{"formula": "orthorhombic CaAgAu", "sg": "Imm2, #44", "xc": "r²SCAN", "interband imaginary permittivity ε″ at 0.5 eV": 68, "interband imaginary permittivity ε″ at 0.75 eV": 26, "interband imaginary permittivity ε″ at 1 eV": 12, "interband imaginary permittivity ε″ at 1.25 eV": 12, "interband imaginary permittivity ε″ at 1.5 eV": 15, "interband imaginary permittivity ε″ at 2 eV": 16}
{"formula": "WCo5", "sg": "P-62m", "xc": "r²SCAN", "interband imaginary permittivity ε″ at 3 eV": 27, "interband imaginary permittivity ε″ at 5 eV": 8.8}
{"formula": "tetragonal Ni2RhZn", "sg": "I4/mmm, #139", "xc": "r²SCAN", "interband imaginary permittivity ε″ at 3 eV": 11, "interband imaginary permittivity ε″ at 5 eV": 5.9}
{"formula": "orthorhombic HfIn2", "sg": "Cmmm, #65", "xc": "r²SCAN", "interband imaginary permittivity ε″ at 3 eV": 20, "interband imaginary permittivity ε″ at 5 eV": 10}